Computed values

crystal & space group & system & method & calculated direct gap E$_{g}$,dir [eV] & experiment \\
\hline
AlGaSb$_{2}$ & P3m1 & - & PBE0 & 1.256 & - \\
Pt3ZnO6 & Cmmm & +1.5% uniaxial strain along [100] & revTPSS & 0.308 & - \\
Cl$_6$CsInLiRb & F$\bar{4}$3m, #216 & - & HSE06@PBE & 4.351 & - \\
NbScLaNaO$_{6}$ & C2/m & [100] axis strained uniaxially by +1% & PBEsol & 3.054 & - \\
Hg$_{3}$AsSe$_{4}$I & P6$_{3}$mc & [1$\bar{1}$00], [11$\bar{2}$0] shear strain component = +2.25% & HSE06@PBE & 1.968 & - \\
monoclinic gallium oxide & - & - & HSE06@PBE & 4.039 & smallest direct gap = 4.9 eV (β, ARPES) \\
HfSiO$_{4}$ (hafnium silicate) & P$\bar{3}$m1 & pressurized to 0.5 GPa & PBE & 3.898 & - \\
ScGe$_{2}$SbS$_{5}$ & P3m1 & - & GW (G₀W₀@PBE) & 1.032 & - \\